Simulation summary

formula & space group & theory & result \\
\hline
ZnCoON & P4/nmm & r²SCAN & Bader volume averaged over Zn sites 11.3 Å^3; Bader volume averaged over Co sites 9.3 Å^3; Bader volume averaged over O sites 12.8 Å^3; Bader volume averaged over N sites 14.0 Å^3 \\
Ca3Rh2Pt2Ge4 & Immm & r²SCAN & formation energy -0.93 eV/atom \\
Pd2AgAl3 & P4/mmm & r²SCAN & Pd–Al nearest-neighbor distance 2.61 Å; Ag–Al nearest-neighbor distance 2.77 Å \\
AgPt(PO$_4$)$_2$ & P$\bar{1}$ & r²SCAN & Ag 4d PDOS per atom integrated over occupied states 9.6; E$_F$-referenced center of mass of the occupied Ag 4d partial DOS -2.34 eV; Pt 5d PDOS per atom integrated over occupied states 7.5; E$_F$-referenced center of mass of the occupied Pt 5d partial DOS -4.05 eV; P 3p PDOS per atom integrated over occupied states 1.0; E$_F$-referenced center of mass of the occupied P 3p partial DOS -5.71 eV \\
Nb$_2$F$_{13}$ & P$\bar{1}$ & r2SCAN+rVV10 shifted to the HSE06 gap & index of refraction at 31° to the a-axis for a wavelength of 589 nm 1.56; n (λ = 589 nm, E at 50° to b) 1.63; refractive index n for 589 nm light polarised at 31° to the c axis 1.92 \\
C$_9$H$_6$S$_2$ & P$\bar{1}$ & HSE06 & calculated band gap E$_g$ 2.48 eV \\
ScPd$_4$Cu & Cmmm & r²SCAN & reflectance dip wavelength 610 nm; reflectance at the dip minimum 54 % \\
LiHgI & Cmcm & r2SCAN+rVV10 & energy above the convex hull 178 meV per atom; E$_{coh}$ per atom 2.00 eV/atom; theoretical density 5.35 g cm⁻³; ΔE$_f$ with SOC -0.701 eV/atom \\